Computed values

## Fe36B11 [Pm]
DFT-r2SCAN results
remark: the magnetic order is undecided
net magnetization: 1.84 μB per atom

## LiNi3H4 [#223]
DFT-r2SCAN results
net magnetization: 0.00 μB per atom

## Li3Cr2Os3O12 [#146]
DFT-r2SCAN results
net magnetization: 0.15 μB per atom

## BiTeBrO2(TeO3) [#8]
r2SCAN+rVV10 results
net magnetization: 0.00 μB per atom